At the r²SCAN molecular dynamics level, one impact of a neutral 15 eV Ar atom on Si(100)-(2×1), with one Br on each dimer atom (incident along the normal, aimed at a point 0.1 Å from the highest atom, which is Br, on a line that passes 0.10 Å from Br 2.1 Å above the top and 0.70 Å from Si at the top, slab at 0 K) (remark: one trajectory, not a mean) shows a kinetic energy of the remaining atoms at the end of the simulation (566 fs) of 4.02 eV, a potential-energy increase ΔEp in the final frame, at 566 fs of 4.86 eV and an energy dissipated by the damping representing the surrounding solid by the end of the 566 fs run of 3.44 eV.